Simulation summary

Crystal & Space group & Case & Method & Remark & Isotropic ¹⁷⁷Hf hyperfine coupling a [MHz] & Axial ¹⁷⁷Hf hyperfine coupling b (A∥ = a + 2b) [MHz] \\
\hline
monoclinic HfO2 & P21/c & Sr on Hf's site next to W on Hf's site, charge +1, spin 1/2, about C1 symmetry, nucleus: Hf with 7 O at 1.97 to 2.56 Å, 2.08 Å from the atom with the most spin & r2SCAN on HSE06 geometries & this charge is never the stable one; the isotropic part lacks core polarization & -22.5 & -0.89 \\